Within ωB97M-V/C-PCM//B3LYP-D4, the aqueous cleavage of the Ge-O bond of Ge(OH)3-OGe(OH)3 (a cluster model of GeO2) by oxalic acid (microsolvated by 3 extra waters, 1 mol/L etchant, associative route) (remark: this method missed its lab check; the vibrations don't confirm a saddle) is found to have a Gibbs energy ΔG of transition state 6 (germanium–oxygen bond cleavage) at 25 °C referenced to the reactants at infinite separation of 41.5 kJ mol⁻¹.

Within PBE0-D3(BJ)//ωB97X-D3(BJ), the Al(CH2)(CH3)Cl + OH abstraction channel of the gas-phase O + Al(CH3)2Cl reaction (remark: the same calculation in ωB97M-V missed its lab check on activation energies; the saddle lies below the separated products) is found to have a TS enthalpy relative to isolated reactants (triplet surface, T = 298 K) of -115.0 kJ mol⁻¹.

Within LAK on r²SCAN geometries, a Zn atom (bonded to 4 O; 3.31 Å from the defect) at an O vacancy (charge +2; the missing O was bonded to 2 In and 2 Zn; nearest metals Zn at 1.7 Å, In at 2.2 Å, In at 2.3 Å, Zn at 2.9 Å and Zn at 3.2 Å) in amorphous InZnO_x (In/Zn = 1/2) (remark: such values missed their lab check; a learned potential made the glass) is found to have a C_Q (e²qQ/h) of ⁶⁷Zn of 25.8 MHz.

A vanadium atom occupying an aluminum lattice site in zinc blende aluminum phosphide (F-43m) was studied in HSE06 hybrid DFT (remark: less sure for a partly filled d or f shell; a charge may not be stable; this method missed its lab check), where its (1+/0) CTL above the VBM equals 0.09 eV and its (1+/0) CTL below the CBM equals 2.20 eV.

Within r²SCAN on HSE06 geometries, Ge_Al-Ca_Al in alpha-alumina (charge +2, spin 1, about C1 symmetry, nucleus: Al with 6 O at 1.80 to 2.15 Å, 5.86 Å from the atom with the most spin) is found to have a ²⁷Al CQ of -6.98 MHz and a Voronoi spin population of the atom of -0.005 electrons.

Within r2SCAN meta-GGA, Ar trapped at a vacancy of Sc in ScAl (Pm-3m) (Ar next to 8 Al and 6 Sc) (remark: not checked against measurements) is found to have an interstitial Ar–vacancy binding energy without zero-point correction (positive = attractive) of 3.74 eV and an E_bind(Ar_i–vacancy) incl. ZPE (attraction positive) of 3.76 eV.

Within transition-state theory on r²SCAN+rVV10, the reaction SiH4(g) + Cl* → SiH3* + HCl(g) (exchange with a surface group; the two bonds swap partners) at a surface Sn atom next to Ge on Cl-covered Ge(001)-2×1 (2.56 nm² cell) (remark: not checked against measurements) is found to have a log10 of the gas-surface reaction rate in s⁻¹ per free site at a reactant gas pressure of 1 Torr and 300 °C of -9.5, a log10 of the gas-surface reaction rate in s⁻¹ per free site at a reactant gas pressure of 1 Torr and 400 °C of -7.6 and a log10 of the gas-surface reaction rate in s⁻¹ per free site at a reactant gas pressure of 1 Torr and 500 °C of -6.1.

Within HSE06 ΔSCF, a Si atom (bonded to 1 O at 1.61 Å, 1 Br at 2.23 Å and 2 Ge at 2.36 to 2.37 Å; bonded to the added Br; 0.4 Å into the Si0.75Ge0.25 from the Si0.75Ge0.25/SiO2 interface at the channel's lower face) at a Si dangling bond (backed by two Ge and one O) with added Br (charge 0; 0.6 Å into the amorphous SiO2 from the Si0.75Ge0.25/SiO2 interface at the channel's lower face) in a stack of HfO2/SiO2 on s-Si0.75Ge0.25(001) (pseudomorphic to Si) (remark: atoms' shifts narrowly missed their lab check; one small model of the interface; the alloy is an ordered stand-in; the frozen core made Si's shifts 12% too large in test molecules) is found to have a Si 2p core-level shift (CLS) from the mean binding energy inside the Si0.75Ge0.25 in the absence of the defect of 1.70 eV.

one N atom replacing one O atom in amorphous Ga-Zn oxide (Ga:Zn atomic ratio 1:2) (oxygen position formerly bound to gallium (1.77 Å) and zinc (1.90, 1.96 Å), electron chemical potential at the CBM, atomic references ½N2 and ½O2) was studied in HSE06 hybrid DFT (remark: a learned potential made the glass; not checked against measurements, and a related check on crystals missed; one site in one model), where its charged-state formation energy (q = +1) equals 5.50 eV and its charged-state formation energy (q = -1) equals 3.80 eV.

Within r2SCAN meta-GGA, Y impurity at the Σ7 (21-30)[0001] symmetric tilt grain boundary in hexagonal close-packed Ru (1 solute atom per 0.61 nm²) (remark: only its sign was checked against measurements; the host has moments that may be an artifact) is found to have a change in Griffith work of interfacial separation per solute atom (Rice-Wang, negative if embrittling), solute kept at the site where cleavage finds it of -0.52 eV and an areal change in separation energy caused by the solute, with no solute rearrangement to other sites on the fracture surface of -0.14 J m-2.

Within ωB97M-V/C-PCM//B3LYP-D4, the aqueous Si-N bond-breaking etch reaction between two HF molecules and the Si(NH2)F2-N(SiH3)2 cluster model of SiN_x (3 additional explicit water molecules, 1 M preassociated etchant, associative pathway) (remark: this method missed its lab check) is found to have a ΔGRC relative to isolated reactants (T = 25 °C) of 40.3 kJ mol⁻¹, a ΔG of the first intermediate (adduct) vs. separated reactants at 25 °C of -26.1 kJ mol⁻¹, a ΔG‡ of TS2 (Si–F bond making with H transfer, 25 °C) measured from the separated reactants of -19.9 kJ mol⁻¹, a Gibbs free energy of the second intermediate (adduct) relative to the separated reactants at 25 °C of -42.5 kJ mol⁻¹, a ΔG(TS3, 2 H transfers) vs. separated reactants at 25 °C of -34.9 kJ mol⁻¹ and a relative Gibbs energy of intermediate 3 (adduct, 25 °C, separated reactants = 0) of -91.5 kJ mol⁻¹.

Within RPBE//r²SCAN+rVV10, the reaction HCl(g) → HCl(surface, split or whole) on H-terminated Si(111) (one H per top Si atom) with 2.6 HCl per nm² adsorbed (surface area of 1.15 nm² per cell) (remark: r2SCAN+rVV10 missed its lab check on metals; a rebuilt layer, which a real surface needn't reach) is found to have an integral reaction energy at this coverage, averaged from zero coverage of -0.26 eV and an average reaction energy from 1.7 per nm² to this coverage of -0.59 eV.

gaseous quartet Rh(C2H5)F5 was studied in ωB97X-D3(BJ) (remark: a species has a lower, rearranged form; a species is a high-lying quartet, not what would really form), where its dipole moment equals 7.26 D.

Within HSE06-D3(BJ)//r²SCAN+rVV10, the etch step (*O)2Si(OH)2 + H2O(g) → (*O)Si(OH)3 + *OH (H2O breaking the Si-O back bond; once the site has reacted with 1 H2O) on α-cristobalite SiO2(101) with 4.9 × 10¹⁴ NH2 cm⁻² (simulation cell of 1.63 nm²) (remark: r2SCAN+rVV10 missed its lab check on barriers; the surface is metastable, as it has a lower form) is found to have a reaction barrier measured from the adsorbed initial state of 1.57 eV, a transition-state energy relative to the separated reactants of 1.07 eV and a ΔE‡_rev of 0.93 eV.

Within DFT (PBEsol), Ru substituting for Si at the coincidence interface of C54 TiSi2(001) with Ru(0001) (1 solute atom per 0.79 nm², 1:3 surface cell match, 29.9° rotation, Ru strained by 2% and 1.4%, a < b < c setting) (remark: not checked against measurements; an idealized interface, with no sites tried inside the Ru) is found to have a min E_seg vs. substitutional solute in bulk TiSi2 (E_seg < 0: segregation favored) of -0.93 eV.

A lattice W atom given an initial recoil energy in tungsten disulfide (2H stacking, CN = 6 (S), 150-atom cell, 0 K, cell parameters from r2SCAN+rVV10, launched in the [-0.32 1 -0.68 -0.47] direction, 16° off the nearest bond, miss distance 0.7 Å from the S atom 2.3 Å in front, one MD trajectory, 18.8 eV PKA) was studied in r2SCAN meta-GGA (remark: not checked against measurements), where its highest potential energy of any trajectory frame, referenced to the ideal crystal equals 15.51 eV.

Within RPBE, diffusion of the pair of substitutional C and a vacancy on Si sites along the Σ11 (113)[1-10] symmetric tilt grain boundary in fluorite NiSi2 (remark: not checked against measurements; the defect's lowest form includes an antisite, and might come apart) is found to have a migration barrier along [1-10] of 2.00 eV, a migration barrier along [33-2] of 3.07 eV, a lowest activation energy for migration along the boundary minus that in the bulk of 0.67 eV and a migration barrier in the easiest direction minus the bulk's, plus the segregation energy of -1.16 eV.

Within r2SCAN meta-GGA, tantalum hopping between interstitial positions in zircon-type hafnium silicate (path: the lowest for long-range travel along one line, charge +2) (remark: a rival form or path lies close; the supercell may bias an open shell's anisotropy; not checked against measurements) is found to have a ∂Em/∂ε_biax in the (001) plane, tensile strain positive of -119 meV/%, a lowest (signed) strain coefficient of the migration energy among orientations, under uniaxial tension along [100] of -58 meV/% and a maximum strain derivative of the migration barrier over orientations, uniaxial stress along [100] (tensile strain positive) of -55 meV/%.

Within DD-r²SCAN, V_O-Zr_Ga in monoclinic gallium oxide (Ga site: 6-fold O coordination, mean distance 2.00 Å, O site: 3-fold Ga coordination, mean distance 1.87 Å, net moment 0 μB (q = +1) and 1 μB (q = 0)) (remark: the pair isn't bound at some charges; from an extrapolated curve; such barriers missed their lab check, and real ones can be far lower) is found to have a nonradiative electron capture barrier in the Marcus approximation, charge state +1 before capture of 0.07 eV.

Within HSE06 hybrid DFT, V_N-Li_Al in wurtzite aluminum nitride (charge +2, spin 1/2, about Cs symmetry, nucleus: Li with 3 N at 1.86 to 2.20 Å, part of the defect, 2.2 Å from the atom with the most spin) is found to have a p contribution to the site's PAW-sphere spin magnetisation of 0.004 electrons.

An O atom (bonded to 1 Ga and 3 Zn; to 1 Ga and 2 Zn without the defect; 3.03 Å from the defect) at an O vacancy with one H 2.5 Å away (charge -1; as H on metal; the missing O was bonded to 1 Ga and 3 Zn; the metals nearest to the vacant site are Ga at 1.6 Å, Zn at 1.6 Å, Zn at 1.7 Å, Zn at 2.5 Å and Ga at 3.2 Å) in amorphous GaZnO_x (Ga/Zn = 1/5) was studied in LAK on r²SCAN geometries (remark: such values missed their lab check; a learned potential made the glass; metals trap two of the electrons, and in HSE06 such forms are almost never as stable as charge +1), where its ¹⁷O quadrupolar coupling constant C_Q equals 2.84 MHz.

Within binary-encounter-Bethe (BEB) theory on G0W0 levels//ωB97X-D3(BJ), gaseous SiCl3(NEt2) (name: trichloro(diethylamino)silane) (remark: not checked against measurements) is found to have a total ionization cross section at an incident electron energy of 70 eV of 26.5 Å², a total ionization cross section at an incident electron energy of 100 eV of 25.6 Å², a total ionization cross section at an incident electron energy of 200 eV of 20.0 Å², a total ionization cross section at an incident electron energy of 500 eV of 11.5 Å² and a total ionization cross section at an incident electron energy of 1000 eV of 6.93 Å².

Within B3LYP-D4/C-PCM, the first transition state in the aqueous oxidation of the Si-P bond of SiH2(OH)-PH2 (a cluster model of phosphorus-doped silicon) by ClO⁻ (3 further explicit waters, etchant at 1 mol/L, multistep oxidation; at this point: Si-O forms) is found to have a Si–P distance to the leaving group of 2.270 Å, an abs(ν_imag) of 90 cm⁻¹, a forming Si–O bond distance of 2.367 Å and an attack angle relative to the bond to the leaving group of 81 °.

A Si dangling bond (backed by three Si, a centre of the Pb family) near the interface of SiO2 on biaxially strained Si0.75Ge0.25(110) (in-plane lattice constant of Si) (0.7 Å into the Si0.75Ge0.25 from interface 2, total charge 0, reaction: Si• + H2O → Si-OH + H) was studied in HISS (remark: one path at one site in one model; the bonds that change differ from those named; the released atom ends up bonded, not free; not checked against measurements), where its energy of the transition state with respect to the neutral dangling bond plus free H2O equals 1.37 eV.